[optB88-vdW//rev-vdW-DF2] the reaction SiH2Cl2* → SiH2Cl* + Cl* on Si-terminated NbSi2(10-12) precovered with 9.1 Cl per nm², 1.53 nm² cell (remark: the same calculation in rev-vdW-DF2 missed its lab check on clean surfaces' barriers; the layer has a lower arrangement that the search missed; the surface itself rearranges; counts from the reactant's rearranged layer; the top may be too high, as its layer is in a higher form than the reactant's; the search may have missed a lower arrangement of the layer; may include a further rebuilding of the surface; any barrier to entering the layer is left out; only an estimate, as no saddle converged): saddle-point energy with respect to the gaseous reactant = 1.47 eV
[PBEsol on r2SCAN geometries] C1 Mo1 in P6̄m2, No. 187, vacancy-mediated Cd diffusion, Mo-site substitutional–vacancy pair, vacancy also on the Mo site (remark: not checked against measurements; activation energies built on it missed their lab check): migration barrier within the (001) plane = 3.78 eV, upper bound on the barrier to 3D long-range migration, Em = 3.95 eV, highest transition-state energy among the impurity hops, referenced to the ground-state impurity–vacancy complex = 2.20 eV
[r2SCAN+rVV10] H/Ge(110) at a coverage of one H on every top-layer Ge atom, etch step (*Ge)(*GeH)2Ge(OH) + H2O(g) + H2O(g) → (*Ge)(*GeH)Ge(OH)2 + *GeH2 + H2O(g) (H2O breaking the Ge-Ge chain bond, with a second H2O as the proton's relay), 1.36 nm² slab model: Ge-O distance at the transition state (a bond that the reaction forms) = 1.89 Å, O-H distance at the transition state (a bond that the reaction forms) = 1.10 Å, Ge-H distance at the transition state (a bond that the reaction forms) = 1.92 Å, transition-state O-H bond length, shorter of the two bonds broken = 1.15 Å, transition-state O-H bond length, longer of the two bonds broken = 1.35 Å, TS bond distance of the Ge–Ge bond cleaved in the reaction = 3.50 Å
[HISS + transition-state theory with a kT/h prefactor] silicon dangling bond with three oxygen back bonds near the interface between SiO₂ and Si(001) (model 3), 3.6 Å into the amorphous SiO2 from interface 2, total charge 0, reaction: Si-H + H2O → Si-OH + H2 (remark: one path at one site in one model; an end point may not be fully relaxed; not checked against measurements): log10 of the ZPE-corrected forward rate constant in s⁻¹ at 125 °C = -6.7, log10 of the ZPE-corrected forward rate constant in s⁻¹ at 400 °C = 1.5, log10(k_rev/s⁻¹) with zero-point energy correction at 125 °C = -17.3, log10(k_rev/s⁻¹) with zero-point energy correction at 400 °C = -4.7
[r2SCAN ΔSCF on r2SCAN+rVV10 geometries] a-Al₂O₃ (7.2 OH/nm²), F atom (bonded to Ta, and to Al of the surface) of intact adsorbed TaF5, surface coverage 0.90 nm⁻² (remark: not checked against measurements; one small patch, and a learned potential made the glass; the surface is metastable, as it has a lower form; a bond of the surface opens): F 1s CLS relative to gas-phase TaF₅ (F bonded to Ta, averaged over 5 atoms) = -2.88 eV, initial-state effect on the fluorine 1s binding-energy shift with respect to F bound to Ta in gas-phase TaF₅, an average over 5 such atoms = -2.15 eV, final-state part of the F 1s XPS binding-energy shift relative to F bonded to Ta in isolated TaF₅, mean over 5 such atoms = -0.73 eV
[r2SCAN+rVV10] C substituting for Si at the coincidence interface of Pnma NiSi(010) with two sheets of graphene, substituting for Si 3.5 Å from the interface plane, one solute atom per 1.13 nm², matched at 4:21 surface cells, rotated by 12.6°, graphene strained by 2.4% and 1% (remark: not checked against measurements; an idealized interface, with no sites tried inside the graphene; a lower, rearranged form isn't counted): segregation energy relative to a substitutional site in bulk NiSi (negative = favorable segregation) = -1.07 eV
[HSE06 ΔSCF on r2SCAN+rVV10 geometries] bare InP(110), C atom (in C2H6In; bonded to 3 H and In; C-In 2.16 Å) of the adsorbed product of the step InMe3 → InMe2* + Me*, coverage 0.68 per nm² (remark: not checked against measurements; the product may have lower forms): C 1s binding energy shift with respect to C bound to 3 H and one In in gaseous trimethylindium = -0.71 eV
[r2SCAN on r2SCAN+rVV10 geometries] clean rutile TiO₂(110) surface, surface O atom (bonded to Mo of the adsorbate; 2.1 Å above the adsorbate-free surface's top heavy atom) beside reacted MoF6 (split into F4MoO (with O from the slab, on O and Ti) and 2 × F (on Ti)), surface coverage 0.87 nm⁻² (remark: other products may be lower): ground-state Bader charge of O = -0.71 e, O Bader charge (core-hole state, incl. hole charge) = -0.47 e
[rev-vdW-DF2] stack of 5 WS₂ monolayers in AbA/BcB/AbA/BcB/CaC order from the bottom, stacking listed bottom to top, anions in uppercase (remark: not checked against measurements; this method probably binds layers somewhat too strongly): interlayer E_bind (per interface) = 22.54 meV/Å²
[r2SCAN with HSE06 band edges] zinc-blende BP in F4̄3m, No. 216, Br on the P site (remark: a further charge may be stable): most positive stable charge = 2 e, minimum stable charge q_min = 0.00 e
[r2SCAN ΔSCF on r2SCAN+rVV10 geometries] bare Ir(111) slab, C atom (bonded to O and 2 C, and to Ir of the surface; C-O 1.40 Å, C-C 1.44 to 1.50 Å, C-surface Ir 2.19 Å) of intact adsorbed Ir(acac)3, surface coverage 0.63 nm⁻² (remark: not checked against measurements): core-level C 1s binding-energy shift (relative to C bonded to O and 2 C in gaseous Ir(acac)3, after adding the adsorbate-free surface's work function) = -0.23 eV, initial-state part of the C 1s shift (relative to C bonded to O and 2 C in gaseous Ir(acac)3, after adding the adsorbate-free surface's work function) = 2.03 eV, final-state (screening) part of the C 1s shift (relative to C bonded to O and 2 C in gaseous Ir(acac)3, after adding the adsorbate-free surface's work function) = -2.26 eV
[DFT (r2SCAN)] zinc-blende SiGe in F-43m, B on Ge's site next to a vacancy of Si, an ordered alloy, charge -1, C3v symmetry, atom: the defect's B, with 3 Si as neighbours (remark: the ground state's spin is unsure; a nearby empty level may soften the modes too much; another spin is lower in r2SCAN): highest single-atom vibrational wavenumber with all other atoms frozen = 621 cm^-1, single-atom vibrational frequency along the axis of intermediate stiffness with all other atoms frozen = 617 cm^-1, ν̃_E (softest axis, all other atoms fixed) = 343 cm^-1